F-substituted ZnO (P63mc, O-site dopant fraction 1.39%, dopant density 5.9×10²⁰ cm⁻³), regularly spaced neutral dopants, constrained to the pristine r2SCAN cell by r²SCAN (remark: not checked against measurements) => spin-orbit correction to the Fermi energy measured from the conduction band minimum of the undoped host with rigid bands at the same electron density 0.000 eV